Calculated properties

DFT (LDA) run on rutile vanadium dioxide, (100) facet, slab thickness = 11.3 Å finished: electronic density of states near the Fermi level (within about 0.2 eV) = 0.651 states/eV per atom, DOS spin polarization near E_F = 15.07 %, maximum spin magnetic moment on a single atom = 1.102 Bohr magnetons